Calculated properties

[r²SCAN] Cs2NaRhF6 (Fm-3m), +4.5% biaxial strain in the (001) plane: average volume per atom = 17.6 Å^3/atom
[DD-r²SCANH] Ca6 Ge1 O8 (Fm-3m): calculated lowest direct band-gap energy E_dir = 5.522 eV
[WC] ruthenium aluminide (I41/amd): electronic density of states near the Fermi level (within about 0.2 eV) = 0.912 states/eV per atom, avg. Fermi velocity v_F = 3.306 10⁵ m/s
[PET-OMAD-S (machine-learned potential)] Ag2 Au1 Sb1 Sn2 (R-3m): stiffness matrix element C11 = 102.0 GPa, stiffness matrix element C12 = 65.50 GPa, stiffness matrix element C13 = 31.23 GPa, stiffness matrix element C33 = 184.5 GPa, stiffness matrix element C44 = -4.31 GPa
[r²SCAN] BaSrAg4Ge2Si2 (Amm2), +1.5% biaxial strain in the (001) plane (remark: without LO-TO splitting): maximum zone-center phonon frequency (no LO-TO splitting) = 313 cm⁻¹
[PBEsol] Br2 Cl1 Rb3 (Immm): calculated energy band gap = 4.34 eV
[r²SCAN] Cs2 Na1 Se2 Ta1 Te2 (C2): m_e* = 0.86 m_0
[SevenNet-0 (machine-learned potential)] As1 In6 P4 Sb1 (Cm) (remark: without LO-TO splitting): maximum zone-center phonon frequency (no LO-TO splitting) = 304 cm⁻¹
[r²SCAN] Ca1 Sb2 Sr2 (Cmc21): lowest optical phonon frequency at Γ (imaginary shown as negative) = 55.18 cm⁻¹, average lattice thermal conductivity at 300 K = 1.123 W m-1 K-1, average lattice thermal conductivity of the isotopically pure crystal at 300 K = 1.128 W m-1 K-1
[PET-OMat-S+D3(BJ) (machine-learned potential)] Ga4P3Sb (Amm2), on the lattice of In4P3Sb: lowest optical phonon frequency at Γ (imaginary shown as negative) = 60.69 cm⁻¹
[r²SCAN] Ba7 Ca1 O8 (P-6m2): average volume per atom = 19.7 Å^3/atom
[BEEF-vdW] Cs2AgAuTe2 (P-6m2), +1% uniaxial strain along [0001]: lowest optical phonon frequency at Γ (imaginary shown as negative) = 27.25 cm⁻¹
[SCAN+rVV10] Co3 In2 W1 (P4/mmm): formation energy = 0.25 eV atom⁻¹
[r²SCAN] Al5 As2 P3 (C2): ε(0) = 9.8
[MACE-MPA-0 (machine-learned potential)] K2Li2SrP2 (R-3m): average volume per atom = 30.6 Å^3/atom
[MACE-MPA-0 (machine-learned potential)] Al6 Mn3 Nb2 V1 (Imm2): average volume per atom = 13.8 Å^3/atom